Calculated properties

## an O vacancy with added 2 F near the interface of amorphous HfO2 on monolayer WS2, 1.1 Å into the amorphous HfO2 from interface 1
r²SCAN+rVV10 results
remark: one site in one model; the defect moves or rebonds away from this site; a lower structure may be missing; not checked against measurements
binding energy (positive if bound) relative to 2 separate atoms of interstitial F 5.1 Å into the amorphous HfO2 (Fermi level at the VBM of monolayer WS2): 2.90 eV
binding energy (positive if bound) relative to 2 separate atoms of interstitial F 5.1 Å into the amorphous HfO2 (Fermi level at mid-gap of monolayer WS2): 2.90 eV
binding energy (positive if bound) relative to 2 separate atoms of interstitial F 5.1 Å into the amorphous HfO2 (Fermi level at the CBM of monolayer WS2): 2.90 eV